{"formula": "Mg3BiPAs2", "sg": "P-6m2", "case": "under 1 GPa", "xc": "r2SCAN", "remark": "without LO-TO splitting", "highest zone-center phonon [cm⁻¹]": 440}
{"formula": "MgZnCl4", "sg": "Cmmm", "xc": "PBE", "remark": "without LO-TO splitting", "highest zone-center phonon [cm⁻¹]": 318}